Computed values

With r2SCAN on r2SCAN+rVV10 geometries, we obtain for a free-standing (-111) film of 6 cation layers cut from monoclinic (P21/c) ZrO2 (bare, doped with 2 Gd for Zr and 1 O vacancy per 44 Å² cell, dopants in the second cation layer) (remark: not checked against measurements; includes a move of the O vacancy to the surface) an E_sol (from bixbyite Gd2O3, releasing m-ZrO2) of 0.194 eV per Gd and a ΔE_vac(doped) − ΔE_vac(undoped) with ΔE_vac taken as dopant-side face minus far face of -0.33 eV.
With LDA on r2SCAN+rVV10 geometries, we obtain for a freestanding (111)-oriented cubic fluorite CeO2 (Fm-3m) film 6 cation layers thick (2 Gd_Ce and 1 V_O in a bare 1×2 cell of 102 Å², dopants in the first subsurface cation layer) (remark: not checked against measurements) a solution energy (taking up bixbyite Gd2O3 and giving off fluorite CeO2) of 0.137 eV per Gd and a ΔE_vac(doped) − ΔE_vac(undoped) with ΔE_vac taken as dopant-side face minus far face of -0.38 eV.